formula	case	theory	remark	Fermi level above the 4H-SiC VBM at which charge states +1 and -1 have equal formation energy [eV]	Fermi level above the 4H-SiC VBM at which charge states 0 and -1 have equal formation energy [eV]
O vacancy with added F near the interface of SiO2 on the polar faces of 4H-SiC	0.9 Å deep in amorphous SiO$_2$ measured from interface 1, SiO$_2$ on the (0001) Si face of 4H-SiC	r2SCAN	one site in one model; the passivant doesn't stay bonded at the defect; the same calculation in HSE06 missed its lab check	2.32	2.31